## AlInHgTe4 (No. 82)
r2SCAN with spin-orbit coupling results
overall uniaxial spin fraction at the conduction band minimum in r²SCAN: 50 %
valley splitting at the valence band maximum (r2SCAN): 0.000 meV

## In2MgTe4 (No. 121)
r2SCAN with spin-orbit coupling results
overall uniaxial spin fraction at the conduction band minimum in r²SCAN: 50 %
valley splitting at the valence band maximum (r2SCAN): 0.000 meV

## InTeI (P3m1)
r2SCAN with spin-orbit coupling results
overall uniaxial spin fraction at the conduction band minimum in r²SCAN: 50 %
valley splitting at the valence band maximum (r2SCAN): 0.000 meV